Calculated properties

isolated TiO2(001) slab of 6 cation layers cleaved from bulk anatase (I41/amd), (2×2) cell, 1 H2O(ads)/57 Å² on each side / r2SCAN on r2SCAN+rVV10 geometries (remark: not checked against measurements; these methods wrongly put other TiO2 phases below rutile) / energy with respect to bulk rutile (P42/mnm) and gas-phase H2O at 0 K 194.8 meV per cation / excess energy of the underlying bulk polymorph over bulk rutile (P42/mnm) -42.5 meV per cation